HSE06 predicts that an O vacancy in the interfacial region of orthorhombic HfO2(100) on amorphous SiO2 (depth 0.3 Å into o-HfO2 measured from interface 1, 2 Hf + 1 Si coordination) (remark: one site in one model; a metastable level; includes a wider rearrangement of the stack; this method missed its lab check) has a (+1/0) charge transition level above the VBM of amorphous SiO2 of 3.42 eV and a conduction band minimum of amorphous SiO2 minus the (+1/0) charge transition level of 4.05 eV.